Computed values

| Crystal | Symmetry | Case | Functional | Remark | Result |
|---|---|---|---|---|---|
| F at the Σ11 (332)[1-10] symmetric tilt grain boundary of fcc Cu | - | Cu substitutional site, 1.6 Å off the boundary plane, 1 solute/1.20 nm² | r²SCAN | this method missed its lab check | dopant or impurity segregation energy, bulk Cu substitutional site as zero (negative if trapped) -0.56 eV |
| SiMe3Cl adsorbed on Ge(110), with one H on each top Ge atom | - | undissociated, 0.74 molecules/nm² | RPBE-D3//r2SCAN+rVV10 | not checked against measurements | adsorbate binding energy E_b (more negative = stronger binding) -0.32 eV |
| amorphous In-Ga-Zn-O (In:Ga:Zn = 1:4:1) | - | Ga atom (neighbours O at 1.89, 1.91, 1.99 and 2.06 Å; H at 1.58 Å; nearest metal In at 2.99 Å; 1.58 Å from the defect) at an O vacancy holding one H (charge -1; as H on metal; the missing O was bonded to 2 Ga; nearest metals Ga at 1.9 Å, Ga at 2.3 Å, Zn at 2.6 Å, Ga at 2.9 Å and Zn at 3.0 Å) | r2SCAN ΔSCF | not checked against measurements; a learned potential made the glass; metals trap two of the electrons, and in HSE06 such forms are almost never as stable as charge +1; without the cell's charged background, about 0.2 eV higher per unit of positive charge | gallium 2p core-level binding energy minus its mean value in the film without defects -0.15 eV |
| hydrolysis of the Si–N bond in the silicon nitride cluster model SiF3-N(SiH3)2 by water in aqueous solution | - | 2 additional explicit water molecules, pure water, associative mechanism | PBE0-D3(BJ)/SMD//B3LYP-D4 | this method missed its lab check; the change with temperature is unreliable; ωB97M-V's Si-N barriers are far below those from measured etch rates | lg(k/s⁻¹) per bond from Eyring theory in pure H2O at 80 °C 4.2; lg(k/s⁻¹) per bond from Eyring theory in pure H2O at 160 °C 4.1 |
| product complex of the gas-phase ligand exchange Rh(hfac)(CO)2 + SiH2Cl2 → RhH(CO)2 + SiHCl2OC(CF3)(CHC(CF3)(O)) | - | singlet; hfac: hexafluoroacetylacetonate | r2SCAN-D4//ωB97X-D3(BJ) | not checked against measurements | ΔH(298 K) relative to separated reactants 15.7 kJ/mol |
| amorphous In-Ga-Zn oxide (In:Ga:Zn = 3:2:1) | - | O atom (bonded to 2 In and 1 Zn at 2.00 to 2.12 Å), defect-free, quenched sample 7 | HSE06 on r2SCAN geometries | such values missed their lab check; a learned potential made the glass; the sign means little, as η is near 1 | ¹⁷O NMR quadrupolar coupling parameter C_Q -3.99 MHz |
| Ir–CH2CHCH bond cleavage in adsorbed Ir(CH2CHCH), giving Ir* + CH2CHCH*, on Ir(100) | - | - | rev-vdW-DF2 | - | transition-state Ir–C bond length for the bond being broken 2.51 Å; rigid-slab imaginary frequency at the first-order saddle point, given as a positive number 265 cm^-1; net atomic Bader charges summed over the adsorbate in the transition state -0.29 e; change in forward activation energy on including zero-point energy -0.03 eV |
| non-crystalline In-Ga oxide of metal composition In:Ga = 3:1 | - | O atom (bonded to 3 In and 1 Ga; 2.82 Å from the defect) at interstitial H (charge -1; as a hydroxyl; nearest metals Ga at 2.4 Å, In at 2.6 Å, In at 2.7 Å, In at 2.8 Å and In at 2.9 Å) | HSE06 on r2SCAN geometries | such values missed their lab check; a learned potential made the glass; metals trap two of the electrons, and in HSE06 such forms are almost never as stable as charge +1; includes a lasting rearrangement of the glass; the sign means little, as η is near 1 | ¹⁷O NMR quadrupolar coupling parameter C_Q -2.00 MHz |
| uncovered (0001) face of ruthenium | - | F atom (bonded to 3 Ru of the surface) of reacted SF4 (split into F3S (on Ru) and F (on Ru)), θ = 0.99 nm⁻² | RPBE ΔSCF on r2SCAN+rVV10 geometries | not checked against measurements; other products may be lower | ΔE_B(F 1s) + Φ(adsorbate-free surface), relative to the average over 4 F bonded to S in gaseous SF4 -5.72 eV |
| bare (0001) β-Si3N4 | - | N atom (in C10H29N5Ta; bonded to 2 C and Ta; N-C 1.45 to 1.46 Å, N-Ta 2.06 Å; one of 2 alike) of reacted Ta(NMe2)5 (split into C8H23N4Ta (on N and Si), H (on N) and C2H6N (on Si)), θ = 0.67 nm⁻² | PBEsol ΔSCF on r2SCAN+rVV10 geometries | not checked against measurements; the surface is metastable, as it has a lower form; other products may be lower | shift of the N 1s binding energy relative to N bonded to 2 C and Ta in gaseous Ta(NMe2)5, mean over 5 alike atoms 1.08 eV |
| orthorhombic (Pca2_1) Hf0.5Zr0.5O2(001) ferroelectric capacitor with Mo(110) electrodes at zero bias | - | single-domain ordered alloy 8 cation planes thick, atomically sharp interfaces, body-centered cubic molybdenum strained to the film, top contact with lanthanum replacing every outermost cation and 1/2 oxygen removed per replaced cation, polarization measured from cubic fluorite and directed away from that contact | LDA on r2SCAN+rVV10 geometries | not checked against measurements | electron barrier shift ΔΦ_e at the upper interface (nonstoichiometric minus stoichiometric) 0.66 eV |
| polar o-phase (Pca21) Hf0.5Zr0.5O2 (111) layer between two grounded Rh (111) contacts | - | 6 cation planes thick, ordered alloy, fcc Rh strained to fit the film, abrupt single-domain model, polarization counted from cubic fluorite, with 1/2 O added for each outermost cation at its top interface, polarized away from the top interface | LDA on r2SCAN+rVV10 geometries | not checked against measurements | E_z in the film (+z along the out-of-plane polarization) -2.5 MV/cm |
| α-quartz SiO2 | - | Zr(Si)-Zr(Si) associate, spin magnetic moments of 1 and 0 μB in charge states +1 and 0, respectively | HISS | it has rearranged away from the named sites; the pair isn't bound at some charges; one vibration describes it poorly; from an extrapolated curve; such barriers missed their lab check, and real ones can be far lower | Marcus barrier for valence-band hole capture by the 0 charge state 0.07 eV |
| Rh(Me-amd)(CO)2 adsorbed on Rh(111) precovered with 11.4 Al per nm² | - | 1.57 nm² cell, Me-amd: N,N'-dimethylacetamidinate | RPBE//rev-vdW-DF2 | the same calculation in rev-vdW-DF2 missed its lab check on clean surfaces; the surface itself rearranges; the layer rearranges into a higher form than its reference, and a lower one may exist; an adsorbed state may be short-lived; it may split as it lands; the layer has a lower arrangement that the search missed; the search may have missed a lower arrangement of the layer | adsorption energy ΔE_ads (exothermic negative) -1.77 eV |
| H-terminated 4H-SiC(000-1) (one H per top C atom) after adsorption of 4.1 HCl per nm² | - | 0.98 nm² surface cell | r2SCAN+rVV10 | a rebuilt layer, which a real surface needn't reach; on the hexagonally stacked one of this polytype's two terraces; this method missed its lab check on level shifts | shift of the vacuum level from the unmodified surface, relative to the potential deep in the slab 1.36 eV |
| silicon substituted for carbon near the interface of SiO2 with the (11-20) face of 4H-SiC | - | in 4H-SiC, 2.0 Å from interface 1, site coordinated by 4 Si | TASK | one site in one model; shallow levels aren't counted; includes a wider rearrangement of the stack | stable charge state in the p-type limit (E_F at the top of the 4H-SiC valence band) 2 e; q at E_F = E_CBM (4H-SiC) 0.00 e |
| chromium-doped Hf0.5Zr0.5O2, antipolar orthorhombic phase (Pbca), 18.8% of cation sites doped, 4.69% of oxygen sites vacant as compensation | - | zero external stress, random alloy modelled by one Hf13Zr13Cr6O61 SQS | HSE06 on r2SCAN+rVV10 geometries | not checked against measurements | calculated band-gap energy (counting any defect levels) 3.3 eV |
| non-crystalline Ga-Zn oxide of metal composition Ga:Zn = 5:1 | - | O atom (neighbours Ga at 1.79 Å (which has 4 O), Ga at 1.96 Å (5 O), Zn at 1.97 Å (4 O)), sample 8, generated by quenching, no defect introduced, smeared by 1 eV, energy axis anchored to the peak position measured for ZnO | r2SCAN with half a core hole | such values missed their lab check; a learned potential made the glass | O K-edge XANES onset energy at σ = 0.25 Mb 532.53 eV; intensity-weighted mean energy of the O K-edge absorption (528–548 eV) 538.99 eV; oxygen K-edge absorption peak energy (1st of 3 peaks) 535.5 eV; photon energy of O K-edge absorption peak 2 of 3 538.6 eV; O K-edge photoabsorption peak location (no. 3 of 3) 541.6 eV |
| 2H-MoSe2 | P63/mmc | interstitial Pt, in the growth that favours it most, with chemical potentials relative to the elements of -0.12 eV for Pt | r2SCAN+rVV10 with HSE06 band edges | a lower state may be missing; not checked against measurements | E_form at the VBM (q = 0) 2.08 eV; E_form at the VBM (q = -1) 4.01 eV; defect formation enthalpy with the Fermi energy at midgap 2.08 eV |
| H3PO4-induced splitting of the Si–N bond in a water-solvated silicon nitride cluster (Si(OH)3-NHSiH3) | - | no additional explicit H2O molecules, 1 mol/L etchant, associative route | LC-ωPBE-D3(BJ)/SMD//B3LYP-D4 | this method missed its lab check; ωB97M-V's Si-N barriers are far below those from measured etch rates | effective activation Gibbs energy at 25 °C (maximum rise above the lowest preceding minimum, reactants included) 28.6 kJ/mol; log₁₀(k_TST/s⁻¹) per bond (25 °C, [etchant] = 1 M) 7.8 |
| MgO | Fm-3m | Os on Mg's site, net spin 1 μB at charge +1 and 0 μB at charge 0 | r²SCAN | such energies were too low in their lab check | vertical emission energy for recombination of a conduction band electron with the defect in charge state +1 1.70 eV; E_abs for electron photoemission to the conduction band from q = 0 (vertical) 3.99 eV; vertical emission energy for radiative hole capture at charge state 0 1.70 eV; vertical photoionization energy for hole emission from charge state +1 3.99 eV |
| corundum (Al2O3) | - | F(O)-H(i) associate, spin magnetic moments of 1 and 0 μB in charge states +1 and 0, respectively | HISS | one charge is never the lowest (negative U); this method missed its lab check | (+/0) donor level above the valence band 4.64 eV; donor ionization energy (+/0) 4.81 eV |
| zinc-blende InP | F-43m | P on In's site, net spin 1 μB at charge +1 and 0 μB at charge 0, in a metastable form at charge 0 | DD-r2SCAN | such values missed their lab check | PL band width W(0 K) for hole capture by the 0 state 0.14 eV |
| amorphous In-Zn oxide (In:Zn = 2:1) | - | O atom (bonded to 4 In at 2.17 to 2.23 Å), defect-free, quenched sample 3 | r²SCAN | such values missed their lab check; a learned potential made the glass; the sign means little, as η is near 1 | ¹⁷O NMR quadrupolar coupling parameter C_Q 2.27 MHz; asymmetry η_Q of the quadrupole coupling tensor 0.98 |
| V2N | P-31m | B trapped at a vacancy of V, B next to 1 N | r²SCAN | - | lowest of the three local vibrational mode energies of B (host atoms fixed) 46 meV; energy quantum of the second-highest of the three localised boron vibrations with the host held fixed 75 meV; highest vibrational mode energy ħω of B (host atoms fixed) 89 meV |
| MoC | No. 187 | vacancy-assisted Fe migration, on the Mo sublattice, in a pair with one Mo vacancy | optB86b-vdW on r2SCAN geometries | not checked against measurements | solute–vacancy binding enthalpy at 0 K (positive when the pair is bound) 0.13 eV |
| gas-phase dissociative electron attachment e⁻ + InCl2(hfac) → InCl(hfac)⁻ + Cl | - | hfac: hexafluoroacetylacetonato | PBE0-D3(BJ)//ωB97X-D3(BJ) | not checked against measurements | thermochemical threshold at 0 K 0.36 eV |
| CH2-bridged OSG (SiCOH) with CH2 at 25% of the bridging sites (modeled as Si32C16O48H32) | - | reaction Si-C + HBr → Si-Br + H-C of one molecule with one Si-C bond, at a typical Si–C linkage of 1.84 Å, target Si bonded to 3 O and 1 C, leaving C to 2 H and 2 Si, with Si–C–X angles of 110°, 110° and 110° | rev-vdW-DF2 on r2SCAN+rVV10 geometries | the same calculation in r2SCAN+rVV10 missed its lab check on reaction energies; the glass is a bond-switching model | reaction energy ΔE referenced to the isolated molecule and the bare glass, negative if favorable 0.39 eV |
| amorphous In-Ga-Zn-O (In:Ga:Zn = 3:1:1) | - | nearest metal to an H on metal at interstitial H (charge -1) | HSE06 ΔSCF on r2SCAN geometries | not checked against measurements; a learned potential made the glass; some sites include a lasting rearrangement of the glass; most sites probably have a lower form | intersite spread in the chemical shift of the Zn 2p photoelectron binding energy (1σ, restricted to the 11 sites where that atom is Zn) 0.15 eV |
| w-AlN | - | Ge(Al)-Zr(Al) associate, charge +1, spin 1/2, about Cs symmetry, nucleus: N with 1 Ge at 1.89 Å and 3 Al at 1.91 to 1.93 Å, 5.02 Å from the atom with the most spin | HSE06 | this charge is never the stable one | p-projected spin magnetization within the atom's PAW sphere 0.004 electrons |
| pristine Si(100) in the p(2×2) buckled-dimer reconstruction after an uptake of 1.7 Br atoms nm⁻² | - | recoil ejection of SiBr from the surface, single trajectory, recoil energy 16.93 eV, whole SiBr group kicked along the outward surface normal, 3 Si–Si bonds to the surface, group's Si atom 2.08 Å below the topmost atom, 1.18 nm² cell, 0 K | r2SCAN molecular dynamics | - | attractive force drawing SiBr back to the surface after 77.82 fs 0.86 eV/Å; attractive force drawing SiBr back to the surface after 91.34 fs 0.35 eV/Å; attractive force drawing SiBr back to the surface after 104.44 fs 0.14 eV/Å |
| non-crystalline In-Ga oxide of metal composition In:Ga = 1:1 | - | O atom (bonded to 1 In and 2 Ga; 3.05 Å from the defect) at interstitial H (charge -1; as a hydroxyl; nearest metals Ga at 2.6 Å, In at 2.7 Å, In at 2.9 Å, In at 2.9 Å and Ga at 2.9 Å) | HSE06 on r2SCAN geometries | such values missed their lab check; a learned potential made the glass; metals trap two of the electrons, and in HSE06 such forms are almost never as stable as charge +1 | ¹⁷O NMR quadrupolar coupling parameter C_Q 5.17 MHz |